1. NaCl-type rubidium bromide (110) surface, 12.4-Å-thick slab: r2SCAN meta-GGA electron affinity 1.3 eV
2. rocksalt zinc oxide (110) surface, 9.1-Å-thick slab: PBEsol+D3(BJ) (remark: doubtful: it includes the strain energy of another functional's geometry) surface energy 2.3 J/m²
3. HfTiO4 (space group I41md), (110) surface, 7.1 Å film: DFT (PBEsol) mean distance to the nearest neighbour 1.904 Å, distance between the film's outermost nuclei 6.625 Å, shortest distance between two atoms 1.803 Å
4. Ga5PAs4 (space group Cm), point defect V_As^0 (site 1 of 4), 30-site supercell: DFT (PBE) (remark: doubtful) net spin moment of the cell 0.161 μB, largest spin moment on one atom 0.032 μB
5. CrGeTe2 (space group P-3m1): DFT-LDA net moment 1.0 μB per atom
6. titanium dioxide-II (100) surface, 6.8-Å-thick slab: Buckingham (force field) surface energy 2.4 J/m² [experiment: TiO2 (rutile, P42/mnm): mean surface energy = 2.2 J/m² (anhydrous surface)]
7. monoclinic indium monoselenide, two-dimensional (2D) nanosheet, 3L: PBE+D3(BJ) cleavage energy 0.5 J/m²
8. In3GaP2As2 (space group R3m), Se substituting for As (next to 3 Ga and 1 In), 1 in 8: r2SCAN meta-GGA theoretical gap between filled and empty levels 0.000 eV
9. MgScSe2I (space group I-4m2), point defect V_I^0, 25-atom supercell, referenced to the pure elements: DFT (PBEsol) defect formation energy 3.1 eV
10. nickel trialuminide (space group P2_1/m): WC density of states within about 0.2 eV of the Fermi level 0.392 states/eV per atom
11. Y2Sc6AlGaN10 (space group P1): r2SCAN meta-GGA theoretical band gap 0.8 eV
12. Y2Sc3N5, (100) film, about 10 Å thick ({211} on the underlying cubic axes), with Lu for the outermost Y: DFT (PBEsol) ionization potential 3.4 eV